Relaxed structures from a DFT study of Os on Ge's site in GeO2 (P42/mnm)

They can include metastable forms and reference structures, such as a clean host or a free molecule. Learned potentials proposed many of the starting structures, and made any amorphous part.

A periodic cell (Ge47O96Os, charge +2), relaxed in r2SCAN:
144
Lattice="0 8.8232 8.6103 8.8232 0 -8.6103 0 8.8232 -8.6103" pbc="T T T"
O 7.505 7.475 -14.355
Ge 8.781 8.865 -14.299
O 7.976 5.271 -12.912
Ge 6.62 6.619 -12.911
O 5.278 7.975 -12.921
O 7.958 9.688 -12.886
Ge 6.617 11.03 -12.908
Ge 8.816 4.405 -11.468
O 7.475 7.473 -11.475
Ge 4.418 8.83 -11.488
O 5.761 10.174 -11.475
O 7.472 11.885 -11.475
Ge 8.816 13.229 -11.488
Ge 6.617 11.029 -10.051
O 7.955 5.261 -10.036
Ge 6.614 6.617 -10.046
O 5.258 7.964 -10.045
O 3.552 9.67 -10.045
O 7.965 9.681 -10.033
O 5.269 12.377 -10.033
O 7.976 14.095 -10.044
O 3.055 7.468 -8.664
O 7.466 3.056 -8.605
Ge 8.82 4.409 -8.605
O 5.728 5.761 -8.602
O 7.456 7.47 -8.606
Ge 8.821 8.826 -8.601
Ge 4.449 8.862 -8.615
O 1.348 10.141 -8.602
O 5.767 10.18 -8.607
O 3.057 11.869 -8.606
O 7.466 11.879 -8.607
Ge 4.413 13.233 -8.601
Ge 8.785 13.197 -8.615
O 5.778 14.589 -8.606
O 7.505 16.298 -8.602
O 7.986 0.837 -7.173
Ge 6.617 2.206 -7.173
O 5.247 3.576 -7.173
O 3.518 5.306 -7.173
O 7.954 5.259 -7.173
Os 2.205 6.618 -7.173
Ge 6.619 6.613 -7.173
O 0.893 7.93 -7.173
O 5.239 7.953 -7.173
O 3.541 9.652 -7.173
O 7.963 9.684 -7.173
Ge 2.2 11.032 -7.173
Ge 6.617 11.029 -7.173
O 5.271 12.375 -7.173
O 7.994 14.106 -7.173
Ge 6.614 15.446 -7.173
O 5.767 1.356 -5.741
O 3.062 3.095 -5.744
O 7.466 3.056 -5.741
Ge 4.453 4.371 -5.689
Ge 8.82 4.409 -5.741
O 1.355 5.768 -5.683
O 5.728 5.761 -5.744
O 3.055 7.468 -5.683
O 7.456 7.47 -5.74
Ge 8.821 8.826 -5.745
Ge 4.449 8.862 -5.732
O 1.348 10.141 -5.744
O 5.767 10.18 -5.74
O 3.057 11.869 -5.74
O 7.466 11.879 -5.74
Ge 4.413 13.233 -5.745
Ge 8.784 13.197 -5.732
O 5.778 14.589 -5.74
O 3.563 0.868 -4.311
Ge 2.206 2.209 -4.301
O 5.275 3.548 -4.276
O 0.859 3.565 -4.302
O 3.556 5.267 -4.296
O 7.955 5.261 -4.311
Ge 6.614 6.617 -4.301
O 0.854 7.969 -4.296
O 5.258 7.964 -4.302
O 3.552 9.671 -4.302
O 7.965 9.681 -4.313
Ge 2.204 11.026 -4.301
Ge 6.617 11.029 -4.295
O 0.848 12.368 -4.311
O 5.269 12.377 -4.313
O 3.556 14.09 -4.32
Ge 2.205 6.618 -4.206
O 3.06 3.064 -2.865
O 5.759 5.763 -2.865
O 7.475 7.473 -2.871
Ge 4.418 8.83 -2.858
O 1.35 10.171 -2.865
O 5.761 10.174 -2.871
O 3.06 11.888 -2.871
O 7.472 11.885 -2.871
Ge 4.408 13.238 -2.893
O 1.346 14.582 -2.909
O 5.759 14.586 -2.871
O 3.064 16.3 -2.909
Ge 4.408 4.415 -2.843
O 1.346 5.759 -2.827
O 3.064 7.477 -2.827
Ge 0.002 8.821 -2.843
O 7.958 9.688 -1.46
O 5.275 12.371 -1.46
Ge 2.205 15.441 -1.53
Ge 2.204 2.203 -1.435
O 0.848 3.545 -1.425
O 3.556 5.267 -1.416
Ge 2.205 6.618 -1.394
Ge 6.62 6.619 -1.435
O 0.854 7.969 -1.416
O 5.278 7.975 -1.425
O 3.563 9.691 -1.425
Ge 2.206 11.033 -1.435
Ge 6.617 11.03 -1.439
O 0.859 12.388 -1.434
O 3.556 14.09 -1.44
O 0.854 16.792 -1.44
O 1.356 14.591 -0.053
O 1.346 5.759 0.016
O 3.064 7.477 0.016
Ge 4.414 8.826 0.005
Ge 8.781 8.865 -0.047
O 1.353 10.19 0.004
O 5.767 10.18 0.005
O 3.062 11.918 0.008
Ge 4.453 13.194 -0.047
O 0.846 3.543 1.437
O 3.56 5.263 1.437
Ge 2.205 6.618 1.437
O 0.85 7.973 1.437
O 5.28 7.977 1.437
O 3.565 9.692 1.437
Ge 2.21 11.027 1.437
O 0.87 12.407 1.437
O 1.346 5.759 2.859
O 3.064 7.477 2.859
Ge 4.414 8.826 2.869
O 1.353 10.19 2.87
Ge 2.205 6.618 4.269
O 0.854 7.969 4.29
Ge 0.002 8.821 5.717
O 1.35 10.171 5.739

A periodic cell (Ge47O96Os, charge +1, net moment 3 μB), relaxed in r2SCAN:
144
Lattice="0 8.8232 8.6103 8.8232 0 -8.6103 0 8.8232 -8.6103" pbc="T T T"
O 7.476 7.471 -14.349
Ge 6.618 6.617 -12.916
O 5.269 7.972 -12.918
O 7.966 9.681 -12.911
Ge 8.82 4.409 -11.478
O 7.465 7.475 -11.478
Ge 8.821 8.825 -11.476
Ge 4.444 8.856 -11.488
O 5.768 10.18 -11.48
O 7.467 11.879 -11.48
Ge 8.791 13.203 -11.488
O 7.962 5.263 -10.045
Ge 6.619 6.613 -10.045
O 5.249 7.96 -10.045
O 3.548 9.662 -10.045
O 7.963 9.684 -10.045
Ge 6.617 11.029 -10.045
O 5.272 12.375 -10.045
O 7.985 14.098 -10.045
Ge 8.797 0.026 -8.589
O 7.471 3.06 -8.607
Ge 4.437 4.386 -8.589
Ge 8.82 4.409 -8.611
O 5.753 5.761 -8.609
O 7.465 7.474 -8.612
Ge 8.821 8.825 -8.613
Ge 4.444 8.856 -8.601
O 1.349 10.165 -8.609
O 5.768 10.18 -8.609
O 3.062 11.877 -8.612
O 7.467 11.879 -8.609
Ge 8.791 13.203 -8.601
O 5.77 14.584 -8.612
O 7.481 16.298 -8.609
O 3.071 7.484 -8.548
O 7.964 0.859 -7.161
Ge 6.617 2.206 -7.175
O 5.27 3.553 -7.161
O 3.554 5.269 -7.171
O 7.963 5.265 -7.178
Ge 6.618 6.617 -7.174
O 0.857 7.966 -7.171
O 5.269 7.972 -7.171
O 3.56 9.681 -7.171
O 7.966 9.681 -7.178
Ge 2.205 11.03 -7.174
Ge 6.617 11.029 -7.164
O 5.269 12.378 -7.178
O 7.965 14.087 -7.171
Ge 6.616 15.442 -7.174
Ge 2.206 6.618 -7.1
Ge 4.409 13.238 -5.751
O 5.763 1.352 -5.741
O 3.059 3.065 -5.738
O 7.472 3.061 -5.741
Ge 4.409 4.415 -5.728
Ge 8.817 4.406 -5.747
O 1.347 5.759 -5.709
O 5.759 5.764 -5.738
O 3.064 7.476 -5.709
O 7.476 7.471 -5.74
Ge 0.003 8.821 -5.728
Ge 4.417 8.829 -5.732
O 1.352 10.171 -5.738
O 5.763 10.175 -5.738
O 3.059 11.888 -5.74
O 7.472 11.884 -5.738
Ge 8.817 13.23 -5.732
O 5.759 14.587 -5.74
O 3.56 0.858 -4.308
Ge 2.205 2.207 -4.305
Ge 6.617 2.206 -4.315
O 5.269 3.555 -4.301
O 3.556 5.267 -4.294
O 7.965 5.263 -4.308
Ge 2.206 6.618 -4.276
Ge 6.616 6.618 -4.305
O 0.855 7.968 -4.294
O 5.271 7.971 -4.301
O 3.559 9.683 -4.301
O 7.964 9.682 -4.318
Ge 2.206 11.029 -4.305
Ge 6.617 11.029 -4.304
O 0.851 12.377 -4.308
O 5.27 12.377 -4.318
O 3.554 14.093 -4.308
O 7.963 14.088 -4.301
O 3.062 3.054 -2.867
Ge 4.413 4.41 -2.866
O 1.348 5.76 -2.86
O 5.77 5.761 -2.867
O 3.063 7.475 -2.86
O 7.481 7.475 -2.87
Ge 4.415 8.827 -2.868
Ge 8.797 8.849 -2.89
O 1.349 10.182 -2.867
O 5.764 10.176 -2.871
O 3.063 11.893 -2.87
O 7.471 11.883 -2.871
Ge 4.437 13.209 -2.89
O 1.34 14.575 -2.931
O 5.753 14.584 -2.87
O 3.072 16.307 -2.931
Ge 2.201 2.208 -1.434
O 0.851 3.551 -1.434
O 3.559 5.264 -1.434
Ge 2.206 6.618 -1.434
Ge 6.615 6.622 -1.434
O 0.852 7.971 -1.434
O 5.273 7.973 -1.434
O 3.56 9.685 -1.434
O 7.962 9.684 -1.434
Ge 2.21 11.027 -1.434
Ge 6.617 11.029 -1.434
O 0.863 12.397 -1.434
O 5.272 12.374 -1.434
O 3.582 14.064 -1.434
Os 2.206 15.441 -1.434
O 0.829 16.818 -1.434
Ge 4.413 4.41 -0.003
O 1.348 5.76 -0.009
O 3.063 7.475 -0.009
Ge 4.415 8.827 -0.001
O 1.349 10.182 -0.001
O 5.764 10.176 0.003
O 3.063 11.893 0.001
O 1.34 14.575 0.062
O 0.853 3.552 1.432
O 3.556 5.267 1.426
Ge 2.206 6.618 1.407
O 0.855 7.968 1.426
O 5.271 7.971 1.432
O 3.559 9.683 1.432
Ge 2.206 11.029 1.437
O 0.851 12.377 1.439
O 1.347 5.759 2.84
O 3.064 7.476 2.84
Ge 0.003 8.821 2.859
Ge 4.417 8.829 2.864
O 1.352 10.171 2.87
Ge 2.206 6.618 4.231
O 0.857 7.966 4.302
O 0.853 12.375 4.31
O 1.349 10.165 5.74

A periodic cell (Ge47O96Os, net moment 2 μB), relaxed in r2SCAN:
144
Lattice="0 8.8232 8.6103 8.8232 0 -8.6103 0 8.8232 -8.6103" pbc="T T T"
O 7.462 7.463 -14.337
O 7.969 5.27 -12.914
Ge 6.617 6.618 -12.907
O 5.269 7.969 -12.914
O 7.965 9.682 -12.879
Ge 8.82 4.41 -11.482
O 7.47 7.471 -11.469
Ge 4.41 8.821 -11.482
O 5.757 10.176 -11.474
O 7.47 11.889 -11.474
O 7.966 5.262 -10.042
Ge 6.615 6.616 -10.042
O 5.261 7.966 -10.042
O 3.552 9.68 -10.048
O 7.965 9.681 -10.035
Ge 6.614 11.033 -10.042
O 5.266 12.38 -10.045
O 7.966 14.094 -10.048
O 7.484 3.043 -8.61
Ge 4.411 4.412 -8.61
O 5.76 5.76 -8.61
O 3.042 7.484 -8.61
O 7.471 7.471 -8.61
Ge 4.406 8.823 -8.61
O 5.757 10.176 -8.61
O 7.47 11.889 -8.61
Ge 6.615 2.208 -7.164
O 5.267 3.556 -7.177
O 3.555 5.268 -7.177
O 7.966 5.262 -7.178
Ge 2.208 6.615 -7.164
Ge 6.615 6.616 -7.178
O 5.261 7.966 -7.178
O 3.552 9.68 -7.172
O 7.965 9.681 -7.185
Ge 2.225 11.048 -7.159
Ge 6.614 11.033 -7.178
O 5.266 12.38 -7.175
O 7.966 14.094 -7.172
Ge 6.598 15.422 -7.159
O 7.951 0.872 -7.073
O 0.871 7.952 -7.073
O 7.47 7.471 -5.751
O 5.749 1.36 -5.727
O 3.062 3.063 -5.743
O 7.463 3.075 -5.727
Ge 4.411 4.412 -5.739
Ge 8.82 4.41 -5.738
O 1.359 5.749 -5.727
O 5.76 5.761 -5.743
O 3.074 7.464 -5.727
Ge 0 8.823 -5.679
Ge 4.41 8.821 -5.738
O 1.36 10.184 -5.727
O 5.757 10.176 -5.746
O 3.069 11.892 -5.731
O 7.47 11.889 -5.746
Ge 4.411 13.235 -5.738
O 5.754 14.578 -5.731
Ge 6.612 2.211 -4.297
O 5.265 3.558 -4.304
O 3.557 5.266 -4.304
O 7.969 5.27 -4.306
Ge 2.21 6.613 -4.297
Ge 6.617 6.618 -4.313
O 0.858 7.965 -4.268
O 5.269 7.969 -4.307
O 3.553 9.678 -4.303
O 7.965 9.682 -4.341
Ge 2.205 11.029 -4.297
Ge 6.612 11.034 -4.313
O 0.854 12.377 -4.303
O 5.265 12.381 -4.306
O 3.557 14.089 -4.306
O 3.069 3.069 -2.878
Ge 4.411 4.412 -2.871
O 1.353 5.758 -2.864
O 5.754 5.755 -2.878
O 3.065 7.47 -2.864
O 7.462 7.463 -2.883
Ge 4.413 8.826 -2.872
O 1.352 10.176 -2.859
O 5.749 10.183 -2.883
O 3.062 11.886 -2.867
O 7.463 11.898 -2.883
Ge 0.002 13.236 -2.872
Ge 4.411 13.235 -2.87
O 1.359 14.572 -2.883
O 5.76 14.584 -2.867
O 3.074 16.287 -2.883
Ge 0 8.823 -2.846
Ge 2.225 2.225 -1.451
Ge 6.598 6.598 -1.451
O 7.951 9.695 -1.537
O 0.871 16.775 -1.537
O 0.857 3.553 -1.438
O 3.557 5.266 -1.435
Ge 2.209 6.614 -1.432
O 0.857 7.966 -1.425
O 5.27 7.966 -1.438
O 3.561 9.681 -1.432
Ge 2.207 11.031 -1.432
Ge 6.615 11.031 -1.446
O 0.857 12.385 -1.432
O 5.267 12.379 -1.433
O 3.555 14.091 -1.433
Ge 2.208 15.439 -1.446
Os 0 0 0
O 1.383 1.384 0
O 3.07 3.071 0
Ge -0.001 4.407 0
Ge 4.411 4.412 0
O 1.352 5.758 0
O 5.752 5.753 0
O 7.439 7.44 0
O 3.065 7.471 0
Ge 0 8.823 0
Ge 4.416 8.824 0
O 1.352 10.176 0
O 5.78 10.163 0
O 3.063 11.887 0
Ge 0 13.24 0
O 1.339 14.604 0
O 0.857 3.553 1.438
O 3.557 5.266 1.436
Ge 2.209 6.614 1.433
O 0.857 7.966 1.425
O 5.27 7.966 1.438
O 3.561 9.681 1.433
Ge 2.207 11.031 1.432
O 0.857 12.385 1.433
Ge 0 8.823 2.846
O 1.353 5.758 2.865
O 3.065 7.47 2.865
Ge 4.413 8.826 2.872
O 1.352 10.176 2.86
Ge 0.002 13.236 2.872
Ge 2.21 6.613 4.297
O 0.858 7.965 4.269
O 3.553 9.678 4.304
Ge 2.205 11.029 4.298
O 0.854 12.377 4.304
Ge 0 8.823 5.68
O 1.36 10.184 5.728
